Simulation summary

Within RPBE//rev-vdW-DF2, the reaction Mo((CH3)3CN)2(N(CH3)2)2* → Mo((CH3)3CN)(N(CH3)2)2* + (CH3)3CN* on Mo(110) precovered with 3.4 C2H5 per nm² (surface cell area 1.75 nm²) (remark: the layer rearranges into a higher form than its reference, and a lower one may exist; the reactant is unbound in this method, so this means little) is found to have a forward activation barrier from the adsorbed reactant of 0.63 eV.

Within r²SCAN on PBEsol geometries, Hf on Ta's site at the 1/2⟨111⟩ edge dislocation in Ta (space group Im-3m) (Burgers vector 1/2⟨111⟩, line along ⟨112⟩, glide plane (110), one defect per 8.0 Å of line) (remark: this method missed its lab check) is found to have a binding energy to the dislocation (positive = attractive) of 0.52 eV.